Simulation summary

- β-Si3N4(0001) with 6.0 F and 6.0 NH per nm², reaction Si* + F* + Hacnac(g) → Si(acnac)* + HF(g) (acnac = 4-iminopent-2-en-2-olate) at a top Si atom (originally bonded to 3 N and 1 F), 1.50 nm² cell: rev-vdW-DF2//r2SCAN+rVV10 (remark: not checked against measurements) reaction energy of the ligand's uptake 0.70 eV
- CoO (100) surface, no adsorbates, reaction CoCl2(PMe3)* + PMe3(g) → CoCl2(PMe3)2* at a top Co atom (originally bonded to 5 O), 1.42 nm² cell: rev-vdW-DF2//r2SCAN+rVV10 (remark: not checked against measurements; includes a rearrangement of the surface; its electronic state is in doubt) reaction energy of the ligand's uptake -0.78 eV
- β-ZrF4(100) with one additional formula unit of ZrF4, reaction Zr* + NMe3(g) → Zr(NMe3)* at the added Zr atom (originally bonded to 6 F), 1.54 nm² cell: r2SCAN+rVV10 (remark: not checked against measurements) reaction energy of the ligand's uptake -1.58 eV
- (110) CuCl surface, reaction Cu* + Cl* + iPrOH(g) → Cu(OiPr)* + HCl(g) at a top Cu atom (originally bonded to 3 Cl), 1.60 nm² cell: rev-vdW-DF2//r2SCAN+rVV10 (remark: not checked against measurements; the whole slab distorted, so it may not be the real surface) reaction energy of the ligand's uptake 0.67 eV
- 6-fold site of α-AlF3(01-12), reaction Al(CH3CN)* + CH3CN(g) → Al(CH3CN)2* at a top Al atom (originally bonded to 6 F), 1.92 nm² cell: HSE06-D3(BJ)//r2SCAN+rVV10 (remark: not checked against measurements; a state may be metastable) reaction energy of the ligand's uptake 0.17 eV
- adsorbate-free rutile-type GeO2(110), reaction Ge(acac)3* + Hacac(g) → Ge(acac)4* + H* (on O) at a top Ge atom (originally bonded to 5 O), 1.43 nm² cell: r2SCAN+rVV10 (remark: not checked against measurements; crowded by its periodic images; sensitive to the slab's thickness) reaction energy of the ligand's uptake -0.32 eV
- β-ZrF4(100) with one added ZrF4 unit, reaction Zr(HCOO)* + F* + HCOOH(g) → Zr(HCOO)2* + HF(g) at the added Zr atom (originally bonded to 6 F), 1.54 nm² cell: ωB97M-V//r2SCAN+rVV10 (remark: not checked against measurements) reaction energy of the ligand's uptake -0.58 eV
- non-crystalline HfOF2, reaction HfI3* + F* + HI(g) → HfI4* + HF(g) at a top Hf atom (originally bonded to 6 F), 1.39 nm² cell: HSE06-D3(BJ)//r2SCAN+rVV10 (remark: not checked against measurements; a state may be metastable; one site of one small amorphous model) reaction energy of the ligand's uptake 0.58 eV
- fluorinated monoclinic ZrO2(-111), with 18.0 F per nm², reaction ZrBr3* + F* + SiBr4(g) → ZrBr4* + SiFBr3(g) at a top Zr atom (originally bonded to 6 F; already out on the surface, 6.4 Å from its lattice site), in a rebuilt form of the surface, 1.33 nm² cell: ωB97M-V//r2SCAN+rVV10 (remark: not checked against measurements; a state may be metastable; the surface has many rebuilt forms, and lower ones may exist; the surface is metastable, as it has a lower form) reaction energy of the ligand's uptake -0.05 eV
- amorphous SiO2 with 1.4 free OH per nm², reaction Si(tfac)3* + Htfac(g) → Si(tfac)4* + H* (on O) (tfac = trifluoroacetylacetonate) at a top Si atom (originally bonded to 4 O), 1.45 nm² cell: r2SCAN+rVV10 (remark: not checked against measurements; a state may be metastable; another Si also takes a fifth neighbour, which the equation doesn't show; crowded by its periodic images; one patch of a glass that a learned potential made; the site is in a strained three-membered ring; the surface is metastable, as it has a lower form) reaction energy of the ligand's uptake -0.59 eV
- ScF3(100) (5-fold-coordinated site), reaction Sc(OH)2* + F* + H2O(g) → Sc(OH)3* + HF(g) at a top Sc atom (originally bonded to 5 F), 1.62 nm² cell: ωB97M-V//r2SCAN+rVV10 (remark: not checked against measurements; includes a rearrangement of the surface) reaction energy of the ligand's uptake 0.60 eV
- (10-14) FeCl2 surface, reaction Fe(hfac)* + Cl* + Hhfac(g) → Fe(hfac)2* + HCl(g) at a top Fe atom (originally bonded to 5 Cl), 1.50 nm² cell: HSE06-D3(BJ)//r2SCAN+rVV10 (remark: not checked against measurements) reaction energy of the ligand's uptake 0.32 eV